With DFT (PBEsol), we obtain for tetragonal N4Na2TiW [I-4] a calculated energy band gap of 2.48 eV.
Calculations on orthorhombic Ga2O2ScY5 [Amm2] (strained +1.5% in shear between [010] and [100]) with DFT (PBEsol) yield a density of states within about 0.2 eV of the Fermi energy of 0.726 states/eV per atom, an E(ε) − E(0) of 0.755 meV per atom and a τ_shear of 0.814 GPa.
Calculations on rhombohedral FeTi2V3 [R-3m] with SevenNet-0 (machine-learned potential) (remark: without LO-TO splitting) yield a highest-frequency Γ mode without LO–TO splitting of 293 cm^-1.
Calculations on monoclinic AlCo3Cu2 [C2/m] with DFT (PBEsol) yield an a-axis lattice constant of 8.431 angstrom, a cell parameter along the b axis of 2.600 angstrom, a length of lattice vector c of 6.746 angstrom, a crystallographic density D_x of 8.144 g/cc, a mean nearest-neighbor separation of 2.459 angstrom and a conventional unit cell angle β of 114.2 deg.
With DFT (PBEsol), we obtain for VMnFeGa [P-43m] a total energy with respect to the F-43m-ordered phase of -5.318 meV per atom, an isotropic Poisson ratio (VRH) of 0.284, a longitudinal wave velocity of the polycrystalline aggregate of 6.829 km/s, a transverse wave speed c_T in a polycrystalline solid of 3.750 km/s and a Debye temperature derived from elastic moduli of 551.6 K.
With DFT (r2SCAN), we obtain for tetragonal MnNaSb2 [P4/nmm] a volume per atom of 26.8 A^3/atom.
With DFT (PBEsol), we obtain for orthorhombic O4SnZr [Pmmm] a volume per atom of 12.5 A^3/atom.
With DFT (r2SCAN), we obtain for monoclinic ordered GaP0.6As0.4 [C2] ((010) plane strained biaxially by -1%) (remark: doubtful) an effective mass of electrons of 0.30 m_0.